{"formula": "ordered Zr0.5Ti0.5Si", "sg": "Pmc21, no. 26", "case": "(010) slab, 10.3 Å thin film", "xc": "LDA", "E_vac − EF [eV]": 4.0}
{"formula": "MoGeO4", "sg": "Cmmm, no. 65", "case": "(010) slab, 6.7 Å thin film", "xc": "r2SCAN", "remark": "not the ground state", "E_vac − EF [eV]": 5.5}
{"formula": "CoFe", "sg": "Cmmm, no. 65", "case": "(100) slab, 6.9 Å thin film", "xc": "PBEsol", "E_vac − EF [eV]": 4.2}
{"formula": "RuCoGeSi", "case": "(100) surface slab, thickness t ≈ 14 Å (ordered-cell indices), Pd substitution at the outermost Ge sites", "xc": "r2SCAN", "remark": "doubtful", "E_vac − EF [eV]": 4.3}
{"formula": "Au", "case": "(311) surface slab, with a thickness of about 9 Å", "xc": "rev-vdW-DF2", "E_vac − EF [eV]": 5.4}
{"formula": "ordered Ge0.25Si0.75", "sg": "C2, no. 5", "case": "(100) slab, H-capped slab of thickness 13.5 Å", "xc": "PBEsol", "E_vac − EF [eV]": 4.1}
{"formula": "Cu", "sg": "Fm-3m, no. 225", "case": "(111) slab, 10.3 Å thin film", "xc": "BLYP", "E_vac − EF [eV]": 4.5, "measured": "work function = 4.9 eV (single crystal, (111) face, photoemission)"}
{"formula": "ordered NiGe0.5Si0.5", "sg": "P21/m, no. 11", "case": "(001) slab, 17.0 Å thin film", "xc": "PBEsol", "E_vac − EF [eV]": 4.5}
{"formula": "AgCuSn", "sg": "I4/mmm, no. 139", "case": "(001) slab, 6.4 Å thin film", "xc": "PBE", "E_vac − EF [eV]": 4.0}
{"formula": "LaSe", "case": "(110) surface slab, ~8 Å thick, outermost La replaced by Pb", "xc": "WC", "E_vac − EF [eV]": 3.7}
{"formula": "S phase (MgCuAl2)", "case": "(001) slab, 7.1 Å thin film", "xc": "LDA", "E_vac − EF [eV]": 3.9}
{"formula": "ZrTaC2", "sg": "P4/mmm", "case": "(110) surface, 6.8 Å film", "xc": "PBEsol", "E_vac − EF [eV]": 3.4}
{"formula": "MoPt", "case": "(100) surface slab, approximately 11 Å in thickness, {0001}-oriented with respect to the parent hexagonal axes", "xc": "SCAN", "E_vac − EF [eV]": 5.2}
{"formula": "Ba4Sr", "case": "(100) film, about 11 Å thick ({210} on the underlying cubic axes)", "xc": "PBEsol", "E_vac − EF [eV]": 2.4}
{"formula": "hexagonal Ni3Sn", "case": "(0001) slab, 4.2 Å thin film", "xc": "LDA", "E_vac − EF [eV]": 4.9}
{"formula": "Ni3Sn4", "sg": "C2/m, no. 12", "case": "(110) slab, 7.7 Å thin film", "xc": "PBE", "E_vac − EF [eV]": 4.4}